tetragonal BiLiOS (space group P4/nmm, #129) by vdW-DF-cx -> B_0 72 GPa
cubic perovskite BaZrO3, pressure: 5 GPa by BLYP -> B_0 163 GPa
trigonal Co10NiAg (space group P3m1, #156) by PET-OMat-S (machine-learned potential) -> B_0 172 GPa
orthorhombic InGaSbAs (space group Pmm2, #25) by PET-MAD-S 1.6 (machine-learned potential) -> B_0 51 GPa
cubic PtCd2 (space group Fm-3m, #225) by MACE-MPA-0 (machine-learned potential) -> B_0 77 GPa
rutile NiF2 (space group P42/mnm) by DFT-PBEsol -> B_0 127 GPa; vs measured: bulk modulus 120.7 GPa (adiabatic)
trigonal TaNbC (space group P3m1, #156) by PET-OMAD-S (machine-learned potential) -> B_0 210 GPa
Mg7S5Se2 (space group I-4m2) by DFT-PBEsol -> B_0 53 GPa
wurtzite CdTe (space group P63mc, #186), wurtzite starting geometry by DFT-r2SCAN -> B_0 40 GPa; vs measured: CdTe (zincblende, F-43m): bulk modulus 42.4 GPa
tetragonal ordered Hf0.5Zr0.5S2 (space group I-4m2, #119) by DFT-PBE -> B_0 54 GPa
Ga5AlP4As2 (space group P3m1) by GFN1-xTB (tight binding) -> B_0 58 GPa
monoclinic NbW2SnSi5 (space group Cm, #8) by PET-OMat-S (machine-learned potential) -> B_0 179 GPa
monoclinic ScInSi2O7 (space group C2, #5) by SevenNet-l3i5 (machine-learned potential) -> B_0 153 GPa
delafossite AgTaN2 by PET-OMat-S (machine-learned potential) -> B_0 173 GPa
MnFePd3Ni3 (space group P4mm) by MACE-MPA-0 (machine-learned potential) -> B_0 169 GPa
ScY2Al2N5 (space group R3m) by SevenNet-l3i5 (machine-learned potential) -> B_0 141 GPa